Simulation summary

near-interface Mg_In after H addition in a stack of amorphous Al2O3 on (001)-oriented bixbyite In2O3, depth into In2O3 (bixbyite) from interface 1: 3.8 Å by HSE06 hybrid DFT (remark: one site in one model; the passivant doesn't stay bonded at the defect; this method missed its lab check) -> (+2/0) charge-transition level measured from the valence-band top of bixbyite In2O3 0.68 eV